DFT results

Crystal  Case  Method  Remark  Ga 2p3/2 core-level shift with respect to the substrate line [eV]  Initial-state term of ΔEB(Ga 2p3/2) relative to the substrate line [eV]  Screening component of the substrate-referenced gallium 2p3/2 binding-energy shift [eV]
a-InGaZnO4 functionalized with OH at 6.9 groups/nm²  surface Ga atom (bonded to 5 O; 4.4 Å below the adsorbate-free surface's top heavy atom) beside reacted H2S (split into SH (on Zn) and H (on O)), adsorption density 0.86 nm⁻²  r2SCAN ΔSCF on r2SCAN+rVV10 geometries  its lab check passed, but had no case like this; one small patch, and a learned potential made the glass; the surface is metastable, as it has a lower form; other products may be lower  0.12  -0.01  0.13